formula; case; functional; remark; result
reaction IrO(cod)* → IrO* + cod* on Ir(211); cod: 1,5-cyclooctadiene; rev-vdW-DF2; -; "breaking Ir-C bond distance at the TS 2.61 Å; TS imaginary mode frequency with a frozen slab (absolute value) 41 1/cm; Bader charge on the adsorbate in the transition state (net) -0.42 e; zero-point energy contribution to the forward activation barrier -0.01 eV"
pseudomorphic W on clean Ti-terminated TiN(111); -; r2SCAN+rVV10; "this method missed its lab check on wetting; the slab's magnetism may be an artefact"; "formation energy per atom of monolayer 1 relative to the unstrained bulk metal (negative = wetting) 0.96 eV; ΔE_f (ML 2) per atom vs. unstrained bulk metal 0.12 eV; ΔE_f (ML 3) per atom vs. unstrained bulk metal 0.51 eV; change in surface free energy from the first ML at 0 K, with the metal chemical potential set to the bulk metal 1.98 J m⁻²; binding energy per atom of the first monolayer relative to free atoms (positive = bound) 7.40 eV"
amorphous In-Zn-O with In:Zn = 1:5; "Zn atom (with a share of the trapped electrons; neighbours O at 1.94, 1.98 and 2.06 Å; nearest metal In at 2.85 Å; 4.37 Å from the defect) at interstitial H (charge -1; as a hydroxyl; nearest metals Zn at 2.3 Å, Zn at 2.4 Å, Zn at 2.4 Å, Zn at 2.5 Å and In at 2.8 Å)"; DFT-r2SCAN; "such values missed their lab check; a learned potential made the glass; it may ionize in a larger cell; metals trap two of the electrons, and in HSE06 such forms are almost never as stable as charge +1"; "C_Q(⁶⁷Zn) -19.1 MHz; electric field gradient asymmetry parameter 0.63"
α-Al2O3; (O_i + O_i) complex, charge +1, spin 1/2, about C1 symmetry, nucleus: Al with 6 O at 1.77 to 2.16 Å, 2.85 Å from the atom with the most spin; DFT-HSE06; the isotropic part lacks core polarization; "²⁷Al isotropic hyperfine coupling constant -5.73 MHz; ²⁷Al dipolar hyperfine coupling b (A_∥ = a_iso + 2b) 0.96 MHz"
gas-phase electron-impact dissociative ionization GaF2I + e⁻ → I⁺ + GaF2 + 2e⁻; -; CCSD(T)//ωB97X-D3(BJ); not checked against measurements; thermochemical threshold at 0 K 13.20 eV
wz-AlN:Zn,Ti with 16.7% Zn and 16.7% Ti as percentages of all cation sites; (0001) film, biaxial strain ε = +1%, one quasi-random cation arrangement in an Al32Zn8Ti8N48 cell; r2SCAN+rVV10; -; "cell volume normalised by the number of cation sites 22.04 Å³; c/a 1.560; mean dimensionless internal parameter, u 0.3871; half the trace of the in-plane stress tensor (tensile positive) 3.7 GPa"
bare Mo(110); "reaction [C6H17N2Si]* + Ru(tmm)(CO)3 → [C6H17N2Si]Ru(tmm)(CO)2* + CO (Ru(tmm)(CO)3 = tricarbonyl(trimethylenemethane)ruthenium) at a full inhibitor layer of bis(dimethylamino)dimethylsilane (bound by SiMe2(NMe2)2 → SiC6H17N2* + ½ H2; 2.0 per nm²), 1.54 nm² cell, gas at 10 Pa"; transition-state theory on optB88-vdW//r2SCAN+rVV10; "not checked against measurements; an upper limit; from a constrained structure, not a true saddle; the final products' energy is unknown; the true top may be higher; with estimated vibrations"; "common logarithm of the net per-site reaction rate in s⁻¹ at 150 °C, competition from other reactions ignored -16.6; common logarithm of the net per-site reaction rate in s⁻¹ at 250 °C, competition from other reactions ignored -14.0; common logarithm of the net per-site reaction rate in s⁻¹ at 350 °C, competition from other reactions ignored -12.2"
gas-phase electron-impact dissociative ionization WH2F2 + e⁻ → H⁺ + WHF2 + 2e⁻; -; ωB97M-V//ωB97X-D3(BJ); "not checked against measurements; a ground state's spin is unsure"; thermochemical threshold at 0 K 16.46 eV